Computed values

Compound, Space group, Case, Method, Remark, Result
SrF₂ (111), -, "reaction Sr* + F* + HNMe2(g) → Sr(NMe2)* + HF(g) at a top Sr atom (originally bonded to 7 F), in-plane supercell area: 1.29 nm2", ωB97M-V//r2SCAN+rVV10, not checked against measurements, ΔE_uptake of the ligand 2.22 eV
amorphous Si3N4 with 4.3 NH2 and 4.3 NH per nm², -, "reaction NH2* + H2S → SH* + NH3 (surface group's replacement), computational cell spanning 1.16 nm^2", rev-vdW-DF2//r2SCAN+rVV10, not checked against measurements; includes a rearrangement after desorption; its edge-sharing tetrahedra may be unusually reactive; one patch of a glass that a learned potential made; the by-product is still bonded, desorption energy of the gas-phase product -0.26 eV
amorphous SiO₂ with 4.1 OH/nm², -, "band of the Si-O stretch of OH bonded to Si (mixed with the motion of the slab's own bonds; the higher in wavenumber of 2 such; one mode per cell) at the reacting site before the step O-H* + O-Si(nPr)Cl2* → (O)2Si(nPr)Cl* + HCl (earlier: Si(nPr)Cl3 binds at O-H and loses Cl as HCl), slab model with a cell area of 1.5 nm²", PBEsol, "one small patch, and a learned potential made the glass", d_avg of the bonds involved in the stretching mode 1.620 Å
aqueous-phase Si-O bond-breaking reaction between the HF₂⁻ anion and Si(OH)₃-OH, -, "2 additional explicit water molecules, 1 M etchant, associative mechanism", ωB97M-V/C-PCM//B3LYP-D4, this method missed its lab check, "G_rel of the reactant complex (RC) at 25 °C, with the infinitely separated reactants set to zero 1.2 kJ mol⁻¹; ΔG‡(TS1) vs. separated reactants (Si–F formation, 25 °C) 41.0 kJ mol⁻¹; G(adduct intermediate) − G(separated reactants) at 25 °C 21.0 kJ mol⁻¹; free-energy change from the separated reactants to the second transition state (Si–O bond scission accompanied by hydrogen transfer) at 25 °C 43.2 kJ mol⁻¹; G_rel of the product complex (25 °C, reference: infinitely separated reactants) -8.0 kJ mol⁻¹"
reaction Hf(N(CH3)2)3(NH)* + H* → Hf(N(CH3)2)2(NH)* + HN(CH3)2* on Hf/N-terminated HfN(100), -, -, r2SCAN+rVV10//rev-vdW-DF2, the same calculation in rev-vdW-DF2 missed its lab check; a much lower path may exist, ΔE‡ from the separately adsorbed reactants 2.46 eV
BH₂ on rhodium(111) with a Me-amd precoverage of 2.5 per nm², -, "1.57 nm² cell, Me-amd: N,N'-dimethylacetamidinate", RPBE//rev-vdW-DF2, the same calculation in rev-vdW-DF2 missed its lab check on clean surfaces; the clean surface's cell may differ in width, shift in adsorption energy vs. the clean surface (positive if weaker) 0.12 eV
β-gallium sesquioxide, -, "substitutional palladium on the gallium site (PdGa), charge -1, spin 1, on the Ga site with 6 O at a mean 2.00 Å, about Cs symmetry, nucleus: O with 3 Ga at 1.84 to 2.03 Å and 1 Pd at 2.17 Å, 2.17 Å from the atom with the most spin, mean of 3 alike", PBEsol on HSE06 geometries, -, ¹⁷O isotropic hyperfine coupling constant -31.6 MHz; ¹⁷O anisotropic HFCC A_aniso (A∥ = A_iso + 2A_aniso) -8.12 MHz; CQ(¹⁷O) -2.64 MHz; ∫(ρ↑ − ρ↓) dV over the atom's Voronoi cell 0.099 electrons
zircon-type hafnium(IV) silicate, -, "phosphorus–phosphorus defect pair (PSi–PSi), charge +1, spin 1/2, about C1 symmetry, nucleus: Hf with 8 O at 2.10 to 2.37 Å, 3.52 Å from the atom with the most spin", DD-PBE0 on HSE06 geometries, this charge is never the stable one, ∫(ρ↑ − ρ↓) dV over the atom's Voronoi cell 0.008 electrons
CaF2, Fm-3m, "Na on Ca's site next to interstitial H, charge 0, C2v symmetry, atom: the defect's H, with 2 F, 1 Na and 1 Ca as neighbours", r2SCAN, -, Einstein wavenumber ν̃_E in the stiffest direction with the remaining atoms held fixed 1564 cm^-1; single-atom vibrational frequency along the axis of intermediate stiffness with all other atoms frozen 1510 cm^-1; Einstein-oscillator wavenumber ν̃_E for one atom vibrating along its axis of smallest force constant in an otherwise rigid lattice 1063 cm^-1
Au_Hf in a-Hf₄₁Si₁₁N₄₈, -, site-averaged, r2SCAN, not checked against measurements; a learned potential made the glass; some hops differ from the host atom's; sites were chosen for an easy hop of the host's atom, E_bind to an adjacent Hf vacancy (> 0 for attraction) -0.54 eV
HfF₄ (1̄11), -, "reaction Hf(OCH3)2* + F* + Si(CH3)3(OCH3)(g) → Hf(OCH3)3* + SiF(CH3)3(g) at a top Hf atom (originally bonded to 6 F), in-plane supercell area: 1.78 nm2", RPBE//r2SCAN+rVV10, not checked against measurements; a state may be metastable, ΔE_uptake of the ligand -0.17 eV
amorphous phase of In-Ga-Zn-O with 1:4:1 cation stoichiometry, -, "Ga atom (bonded to 4 O at 1.84 to 1.88 Å), undefected host, quenched structure no. 4", r2SCAN with semicore states, such values missed their lab check; a learned potential made the glass, ⁷¹Ga C_Q -16.8 MHz
Ru(0001) with no preadsorbed species, -, "band of the antisymmetric C-H stretch of CH3 bonded to C (3 modes per cell) at the reacting site after the step AlMe2(OiPr) → AlMe(OiPr)* + Me*, slab model with a cell area of 1.0 nm²", rev-vdW-DF2, the product may have lower forms, d_avg of the bonds involved in the stretching mode 1.102 Å
a free-standing (111) film of 6 cation layers cut from monoclinic (P21/c) ZrO2, -, "bare, doped with 2 La for Zr and 1 O vacancy per 49 Å² cell, dopants in the outermost cation layer", PBEsol on r2SCAN+rVV10 geometries, the same calculation in r2SCAN+rVV10 missed its lab check, La segregation energy with respect to the middle of the slab (negative values favour segregation) -1.427 eV per La
supported Sn_3 cluster on W(110) with a half-monolayer (2×1) adlayer of O in 3-fold hollows, -, "lowest-energy isomer identified, without surface reaction", PBEsol, the same calculation in r2SCAN+rVV10 missed its lab check; the program warned about an electronic state, "average binding energy per atom of the supported cluster, free-atom reference (positive = bound) 3.72 eV"
a-Ga-Zn-O (cation ratio Ga:Zn = 5:1), -, "Ga atom (with a share of the trapped electrons; neighbours O at 1.89, 1.94 and 1.95 Å; nearest metal Ga at 2.49 Å; 2.39 Å from the defect) at interstitial H (charge -1; as a hydroxyl; nearest metals Ga at 2.4 Å, Ga at 2.5 Å, Ga at 2.6 Å, Ga at 2.6 Å and Ga at 2.9 Å)", HSE06 on r2SCAN geometries, such values missed their lab check; a learned potential made the glass; metals trap two of the electrons; includes a lasting rearrangement of the glass, ⁷¹Ga C_Q -29.5 MHz; ηQ 0.24
cubic dysprosium sesquioxide, -, "substitutional bismuth on the dysprosium site (BiDy), at the 8a Wyckoff position with 6 O nearest neighbours, average distance 2.28 Å", DD-RSH-CAM, "spin-orbit coupling matters here, and is left out; the host's gap may be too wide; 4f levels left out", transition level ε(2+/0) measured from the VBM 2.95 eV; transition level ε(2+/0) measured down from the CBM 3.78 eV; transition level ε(0/2-) measured from the VBM 5.72 eV; transition level ε(0/2-) measured down from the CBM 1.01 eV
monoclinic HfO2, P21/c, "Si on Hf's site next to Si on Hf's site, charge -2, atom: O with 1 Si at 1.66 Å and 2 Hf at 2.30 to 2.39 Å, 1.7 Å from the defect", r2SCAN ΔSCF, such values missed their lab check, "ΔEB(O 1s) relative to the same site in the perfect lattice -0.52 eV; ΔEB(O 1s) relative to the perfect-crystal O site average -0.27 eV; initial-state component of the oxygen 1s XPS chemical shift, referenced to the same crystallographic site in the defect-free host -0.66 eV; ΔEB(O 1s) due to final-state effects (vs. the same site in the pristine host) 0.14 eV"
P21/c HfO₂ with 6.25% of the cations replaced by Al and 6.25% by Nb, -, "film constrained in plane to the (001) net of the polar phase, biaxially strained by -2%, own lowest-energy orientation, alloy modeled by one Hf₂₈Al₂Nb₂O₆₄ SQS", HSE06 on r2SCAN+rVV10 geometries, not checked against measurements, relative energy (polar Pca2_1 film = 0) -58.9 meV per formula unit
Ge(100)-2×1 fully covered by Cl-Ge-Ge-Cl dimers, -, "recoil ejection of Cl from the surface, kick 25° from the outward normal at a random open azimuth to the outermost Cl, which has 1 Cl-Ge bond to the surface, 1.28 nm² cell at 0 K, single trajectory after a 4.607 eV recoil", r2SCAN molecular dynamics, -, instantaneous Ek of Cl in the surface-normal direction at 12.36 fs 2.87 eV; instantaneous Ek of Cl in the surface-normal direction at 27.53 fs 1.66 eV; instantaneous Ek of Cl in the surface-normal direction at 46.31 fs 0.84 eV; instantaneous Ek of Cl in the surface-normal direction at 73.13 fs 0.45 eV; instantaneous Ek of Cl in the surface-normal direction at 108.07 fs 0.32 eV
CH₃O on Ir(211) with 1.6 preadsorbed MeCp ligands per nm², -, periodic surface cell of 1.82 square nanometres, rev-vdW-DF2, -, "shortest interfacial O–Ir bond, adsorbate O to surface Ir 2.10 Å; carbon–hydrogen bond length in the adsorbate 1.10 Å; carbon–oxygen bond length in the adsorbate 1.44 Å"
reconstructed OH-terminated amorphous InGaZnO₄ surface with 3.4 HCl/nm² added, -, "recoil ejection of Cl from the surface, PKA: outermost Cl with 1 Cl–Zn bond to the surface, E_PKA = 5.656 eV, direction: outward normal, cell: 1.16 nm², temperature: 0 K, one trajectory", r2SCAN molecular dynamics, the fragment may still share charge with the slab where its flight was stopped; a learned potential made the glass, instantaneous Ek of Cl in the surface-normal direction at 89.8 fs 1.25 eV
"h-La₂O₃(0001), bare", -, "etch step HCl(g) → Cl (on 2 La) + H (on 1 O), with the surface's La-O formed (HCl splitting its H-Cl bond, starting over La and O), lateral cell size: 1.20 nm²", RPBE//r2SCAN+rVV10, not checked against measurements, ΔE (separated reactants → product) -1.21 eV
Ti(cyclo[CCHCHCHCH])Cl3 adsorbed on Si/Ti-terminated C54-TiSi2(131) (axes a < b < c), -, -, rev-vdW-DF2, "an adsorbate's ring lies on the surface, and has nearly left its metal; close to its periodic image, so may depend on the cell's size; some starts fell apart, so it may be short-lived", q_Bader(ads) -1.56 e; adsorption-induced work function change at a coverage of one adsorbate per 1.11 nm² 0.38 eV; highest-frequency harmonic mode of the adsorbate 3154 cm^-1
near-interfacial oxygen vacancy in the Al₂SiO₅/GaN(0001) system, -, "0.8 Å into the amorphous Al2SiO5 from interface 1, the Ga face, (0001), of GaN against Al2SiO5, total charge +2, reaction: H in the O vacancy + H on a nearby anion → the vacancy + H2", r2SCAN, one path at one site in one model; the reactants have a lower arrangement; only H's modes are counted; not checked against measurements, "zero-point energy correction to the forward activation energy, with hydrogen -0.154 eV; zero-point energy correction to the forward activation energy, with deuterium -0.109 eV; zero-point energy correction to the reverse barrier for hydrogen -0.080 eV; ΔE_ZPE,rev (D) -0.057 eV; reaction ZPE change, products minus reactants, with ¹H -0.074 eV; ZPE(final state) − ZPE(initial state), D isotope -0.053 eV"
an extra Fe atom in amorphous Si3N4, -, mean over cells' lowest sites, r2SCAN, not checked against measurements; a learned potential made the glass; the guest binds to a flaw of the glass in some cells, transition level ε(2+/+) measured from the VBM 1.26 eV
Co substituting for Si at the coincidence interface of C54 TiSi₂(001) with Ti-terminated TiN(111), -, "substitutional on Si, 1.5 Å off the interface plane, area per solute 1.38 nm², surface cells matched 7:19, θ = 4.2°, ε(TiN) = -3.1% and -3.6%, a < b < c convention", r2SCAN, "not checked against measurements; an idealized interface, with no sites tried inside the TiN; may depend strongly on the coverage; the host has moments that may be an artifact; the interface was relaxed in a higher electronic state; the solute relaxes over 1 Å off that site", energy change on moving the solute from a substitutional site in bulk TiSi₂ to the segregation site -1.74 eV
Si2N2O, Cmc21, "Sc on Si's site, charge -1", r2SCAN, -, Bader partial charge q on one oxygen atom lying 1.9 Å from the defect center -1.50 e; ⟨q_Bader⟩ over 3 N atoms at 2.0 Å from the defect centre -2.18 e; ⟨q_Bader⟩ over 2 Si atoms at 3.0 Å from the defect centre 3.12 e; ⟨q_Bader⟩ over 3 Si atoms at 3.1 Å from the defect centre 3.12 e; Bader partial charge q on one nitrogen atom lying 3.1 Å from the defect center -2.31 e; Bader partial charge q on one silicon atom lying 3.2 Å from the defect center 3.11 e
bare (111)-oriented nickel surface, -, "ordered monolayer of the thiol C11H24OS (R-SH → RS* + ½ H2, R = 11-hydroxyundecyl)", optB88-vdW on rev-vdW-DF2 geometries, this kind of calculation missed its lab check, "most favourable monolayer density in terms of energy per molecule (of 3.85, 4.81 and 5.5) 5.50 molecules/nm²"
reaction Co(iPr-dad)* → Co* + iPr-dad* on Co/Si-terminated CoSi2(110), -, "iPr-dad: 1,4-diisopropyl-1,4-diazabutadiene", optB88-vdW//rev-vdW-DF2, the same calculation in rev-vdW-DF2 missed its lab check; no saddle was found on the path, ΔE_max of the proposed path vs. adsorbed reactant 0.47 eV
ordered Ga₀.₇₅Al₀.₂₅P, P4̄3m, "substitutional fluorine on the phosphorus site (FP), alloy with an ordered atomic arrangement", HSE06, a charge may not be stable, transition level ε(0/2-) measured from the VBM 2.13 eV; transition level ε(0/2-) measured down from the CBM 0.16 eV
magnesium aluminium oxide (MgAl₂O₄), Fd3̄m, "mode I cleavage on (111), spinel, separation between atomic planes spaced 0.58 Å, one face terminated by Mg, the other by Al", r2SCAN, -, rigid decohesion energy at an opening of 1.4 Å 5.521 J/m2; rigid decohesion energy at an opening of 1.9 Å 6.427 J/m2; rigid decohesion energy at an opening of 2.6 Å 6.806 J/m2; rigid decohesion energy at an opening of 3.6 Å 6.953 J/m2